Q: What does PBEsol give for trigonal Pt$_7$Ag$_2$ (P$\bar{3}$1m) (remark: without LO-TO splitting)?
A: The highest zone-center phonon frequency is 195 cm-1.

Q: What does PBEsol give for hexagonal ScPtNiGa (P$\bar{6}$m2) (remark: without LO-TO splitting)?
A: The highest zone-center phonon frequency is 263 cm-1.

Q: What does PBEsol give for tetragonal K$_5$AuI$_4$ (I4/mmm) (remark: without LO-TO splitting)?
A: The highest zone-center phonon frequency is 128 cm-1.

Q: What does PET-OMat-S (machine-learned potential) give for orthorhombic Zr$_6$NbRh$_5$ (Immm) (remark: without LO-TO splitting)?
A: The highest zone-center phonon frequency is 208 cm-1.

Task: estimate the PET-OMat-S (machine-learned potential) result for orthorhombic In$_5$Al (Cmmm) (remark: doubtful: it relaxed to a cell whose proportions differ from the given one's by over 8%; without LO-TO splitting).
Answer: highest zone-center phonon frequency 122 cm-1

Q: What does PBEsol give for CsSnSbBr6 (P312) (remark: without LO-TO splitting)?
A: The highest zone-center phonon frequency is 172 cm-1.

Task: estimate the SevenNet-0 (machine-learned potential) result for trigonal Ba$_2$SrSb$_2$ (P$\bar{3}$m1) (remark: without LO-TO splitting).
Answer: highest zone-center phonon frequency 76 cm-1

Q: What does PBEsol give for rhombohedral Mg$_4$Pd$_3$Au (R$\bar{3}$m) (remark: without LO-TO splitting)?
A: The highest zone-center phonon frequency is 289 cm-1.

Q: What does PET-OMat-S (machine-learned potential) give for monoclinic IrTe$_5$ (C2/m) (remark: without LO-TO splitting)?
A: The highest zone-center phonon frequency is 156 cm-1.

Task: estimate the PET-OMat-S (machine-learned potential) result for tetragonal Sc$_3$PdNi$_2$ (P4/mmm) (remark: without LO-TO splitting).
Answer: highest zone-center phonon frequency 246 cm-1

Task: estimate the PBEsol result for Ti2Pt (I4/mmm) (remark: without LO-TO splitting).
Answer: highest zone-center phonon frequency 327 cm-1

Q: What does MACE-MPA-0 (machine-learned potential) give for orthorhombic TaMn$_2$Co$_3$ (Cmmm) (remark: without LO-TO splitting)?
A: The highest zone-center phonon frequency is 256 cm-1.

Task: estimate the PET-OMat-S (machine-learned potential) result for tetragonal SrCaAg (I4mm) (remark: without LO-TO splitting).
Answer: highest zone-center phonon frequency 143 cm-1

Q: What does MACE-MPA-0 (machine-learned potential) give for tetragonal WRu$_2$ (I4$_1$/amd) (remark: without LO-TO splitting)?
A: The highest zone-center phonon frequency is 188 cm-1.

Task: estimate the PET-OMAD-S+D3(BJ) (machine-learned potential) result for monoclinic ordered In$_{1.5}$Ga$_{0.5}$NAs (Cm) (remark: without LO-TO splitting).
Answer: highest zone-center phonon frequency 548 cm-1

Task: estimate the PET-OMat-S (machine-learned potential) result for WPt5 (Cmmm) (remark: without LO-TO splitting).
Answer: highest zone-center phonon frequency 175 cm-1

Q: What does PBEsol give for cubic NbMnFeAl (F$\bar{4}$3m) (remark: without LO-TO splitting)?
A: The highest zone-center phonon frequency is 348 cm-1.

Q: What does PBEsol give for monoclinic ordered In$_{0.4}$Ga$_{0.4}$Al$_{0.2}$N (C2) (remark: without LO-TO splitting)?
A: The highest zone-center phonon frequency is 673 cm-1.

Q: What does PET-OMAD-S (machine-learned potential) give for Nb6WPt (I4/mmm) (remark: without LO-TO splitting)?
A: The highest zone-center phonon frequency is 220 cm-1.

Task: estimate the PBEsol result for orthorhombic ordered InAs$_{0.4}$Sb$_{0.6}$ (Imm2) (remark: without LO-TO splitting).
Answer: highest zone-center phonon frequency 210 cm-1

Q: What does MACE-MPA-0 (machine-learned potential) give for hexagonal Mn$_4$AuC$_2$As (P$\bar{6}$m2) (remark: without LO-TO splitting)?
A: The highest zone-center phonon frequency is 459 cm-1.

Q: What does PBEsol give for tetragonal Ta$_2$VW$_3$ (P4/mmm) (remark: without LO-TO splitting)?
A: The highest zone-center phonon frequency is 301 cm-1.

Q: What does PBEsol give for Bi2SbTe (R-3m) (remark: without LO-TO splitting)?
A: The highest zone-center phonon frequency is 118 cm-1.

Task: estimate the PBEsol result for cubic HfCrRuAl (F$\bar{4}$3m) (remark: without LO-TO splitting).
Answer: highest zone-center phonon frequency 303 cm-1